DFT results

formula & case & functional & shortest bond from adsorbate Zr to surface N [Å] \\
\hline
ZrCl4 on clean ZrN(100) & adsorbed without dissociation, 0.73/nm² & vdW-DF2 & 2.18 \\